Simulation summary

* La3Ag2NiGa2Sn in Cm, No. 8: MACE-MPA-0 (machine-learned potential) polycrystalline transverse sound velocity 1.902 km/s, Debye temperature derived from elastic moduli 220.9 K
* FePd3Ni4 in I4/mmm, No. 139: r²SCAN polycrystalline transverse sound velocity 2.886 km/s, Debye temperature derived from elastic moduli 414.3 K
* SmPt2Zn2 in P4/mmm, No. 123: r²SCAN polycrystalline transverse sound velocity 1.792 km/s, Debye temperature derived from elastic moduli 224.1 K
* Mg2PtO4 in Cmmm, No. 65: r²SCAN polycrystalline transverse sound velocity 3.342 km/s, Debye temperature derived from elastic moduli 496.4 K
* Co6NiPd in Pm, No. 6, 67% unlike-species pairs, Pm ordering: EAM (force field) polycrystalline transverse sound velocity 2.519 km/s, Debye temperature derived from elastic moduli 372.1 K
* CdGePSb in Pc, No. 7, 50% unlike-species pairs, P1 ordering: MACE-MPA-0+D3(BJ) (machine-learned potential) polycrystalline transverse sound velocity 1.424 km/s, Debye temperature derived from elastic moduli 161.4 K
* AgCuIn2S4 in P1, No. 1: MACE-MPA-0 (machine-learned potential) polycrystalline transverse sound velocity 1.902 km/s, Debye temperature derived from elastic moduli 222.4 K
* GaAlP2 in C2/m, No. 12: SG4 polycrystalline transverse sound velocity 3.760 km/s, Debye temperature derived from elastic moduli 455.5 K